First-principles data

When cubic Ti-Nb-Mo compound TiNbMo₄ (space group F4̄3m) is calculated with PBEsol (remark: without LO-TO splitting), the highest phonon wavenumber at q = 0 (without LO–TO splitting) is 373 1/cm.

We ran PBEsol on orthorhombic Hf-Mo compound Hf₂Mo (space group Cmcm) (+2% uniaxial strain along [010], other dimensions held) and found that its theoretical band gap Eg is 0.0 eV.

We ran PBEsol on tetragonal Au-Ag-Cu compound AuAgCu₂ (space group P4/mmm) and found that its volume per atom is 14 Å^3/atom.

When monoclinic palladium aluminum telluride (PdAlTe₄) (space group C2/m) (-0.8% biaxial strain in the (001) plane) is calculated with r²SCAN, the length of lattice vector a is 12.77 angstrom, the unit cell dimension b is 4.041 angstrom, the c lattice constant is 6.978 angstrom, the ρ is 6.774 g/cm³, the average nearest-neighbour interatomic distance is 2.720 angstrom and the min. Te–1NN distance is 2.689 angstrom.

We ran PBEsol on MgCdSeTe (space group Cc) and found that its volume per atom is 30 Å^3/atom.

We ran r²SCAN on orthorhombic Fe-Ga compound FeGa (space group Cmcm) (remark: not the ground state) and found that its minimum optical phonon frequency ω_min at the Γ point (imaginary modes negative) is 77.13 1/cm.

When rhombohedral As₃Ga₄InP₂ (space group R3m) is calculated with LDA, the theoretical Eg^dir is 0.437 eV.

We ran vdW-DF3-opt1 on Pd7Al (space group Fm-3m) and found that its volume per atom is 15 Å^3/atom.

When Hf2SnSb3 (space group P-4m2) (+2.25% biaxial strain in the (100) plane, other dimensions held) is calculated with HSE06, the theoretical band gap Eg is 0.0 eV.

When orthorhombic platinum tin selenide (PtSnSe) (space group Pca2₁) is calculated with rev-vdW-DF2, the theoretical band gap Eg is 0.2 eV.

We ran r²SCAN on triclinic AlOS₃W (space group P1̄) and found that its transverse elastic wave velocity in the polycrystal is 3.014 km s⁻¹ and its Debye temperature derived from elastic moduli is 378.8 K.

When orthorhombic Pt-Co compound PtCo₂ (space group Cmcm) is calculated with r²SCAN, the volume per atom is 13 Å^3/atom.

When trigonal As₂HfO₈Sr (space group P3̄m1) is calculated with PBEsol, the minimum optical phonon frequency ω_min at the Γ point (imaginary modes negative) is -69.34 1/cm, the average high-frequency dielectric constant is 3.375, the direction-averaged n(0) is 1.837 and the ne − no is -0.018.

When Ti4ZrMo3C4 (space group R3m) is calculated with PET-MAD-S 1.6 (machine-learned potential) (remark: doubtful: the cell is unstable against strain in DFT), the compression modulus is 177 GPa.

When CdHg2ZnTe4 (space group Pm) is calculated with r²SCAN, the formation energy per atom is -0.4 eV atom⁻¹.

When Zn4S3Te (space group R3m) is calculated with HISS+SOC, the volume per atom is 22 Å^3/atom.

When hexagonal dimolybdenum nitride (Mo₂N) (space group P6₃/mmc) is calculated with HSE06 (remark: without LO-TO splitting), the highest phonon wavenumber at q = 0 (without LO–TO splitting) is 600 1/cm.

We ran PBEsol+SOC on cubic manganese iron silicide (MnFe₂Si) (space group Fm3̄m) (+0.8% biaxial strain in the (110) plane) and found that its average DOS within approximately ±0.2 eV of the Fermi level is 1.002 states/eV per atom, its largest atomic spin magnetic moment is 2.445 μ_B and its maximum on-site orbital magnetic moment (absolute value) is 0.014 μ_B.

We ran HSE06+D3 on trigonal indium gallium selenide (InGaSe₂) (space group P3m1) (+4.5% shear strain between [11-20] and [0001]) and found that its theoretical Eg^dir is 1.335 eV, its strain-induced change in total energy is 0.883 meV atom⁻¹ and its stress in shear is 0.212 GPa.

We ran PET-OMat-S (machine-learned potential) on Ti2MnB6 (space group R-3m) and found that its shear modulus (VRH average) is 198.3 GPa, its Hill-averaged Young's modulus is 470.8 GPa, its elastic stiffness c11 is 589.2 GPa, its elastic stiffness c12 is 128.9 GPa, its elastic stiffness c13 is 115.1 GPa and its elastic stiffness c33 is 400.7 GPa.

When triclinic Cs₂OSb₂Te₃ (space group P1) is calculated with r²SCAN, the volume per atom is 41 Å^3/atom.

We ran HSE06 on Hf5BN4 (space group I4/m) (at 3 GPa) and found that its average DOS within approximately ±0.2 eV of the Fermi level is 0.210 states/eV per atom.

When B19 MoRh is calculated with PET-OMAD-S (machine-learned potential) (remark: without LO-TO splitting), the highest phonon wavenumber at q = 0 (without LO–TO splitting) is 211 1/cm.

When TaMo3Ni2 (space group Fmm2) is calculated with SevenNet-l3i5 (machine-learned potential) (remark: without LO-TO splitting), the highest phonon wavenumber at q = 0 (without LO–TO splitting) is 347 1/cm.